Computed values

Calculations on Ir1 O8 Pt2 Ru1 (space group Immm) with r²SCAN-L (remark: doubtful: the cell and its end members may not have kept one structure) yield a formation energy referenced to the Cmmm phases of RuPtO<sub>4</sub> and IrPtO<sub>4</sub> of -6.367 meV atom⁻¹.